Calculated properties

Crystal	System	Method	Calculated band gap E_g [eV]	lab value
aluminium nitride (AlN)	start: r²SCAN	GW (G0W0@r²SCAN)	6.37	band gap 6.2 eV (wurtzite, 298 K)